{"compound": "GaAlAs₂", "system": "thin film exposing the (11-20) face, around 10 Å thick, {110} surface in the parent cubic setting, substitutional Sb on the outermost As sites", "method": "PBE0@PBE", "electron affinity [eV]": 3.71}
{"compound": "HfO2", "space_group": "Pca21", "system": "(100) surface, 7.9 Å film", "experiment": "HfO2 (phase not stated): electron affinity = 2.7 eV", "method": "PBE", "electron affinity [eV]": 2.95}